DFT results

compound & symmetry & theory & refractive index (RI) & optical anisotropy Δn \\
\hline
AlTa3O9 & P-6c2 & r2SCAN, of the electrons alone, at long wavelengths & 1.629 & 0.042 \\